{"formula": "oxygen on +4%-strained Ti_ML/Ru(0001)", "xc": "HSE06", "O adatom adsorption energy (1/4 ML) [eV]": -7.03, "change in work function at a coverage of 1/4 monolayer [eV]": 0.26}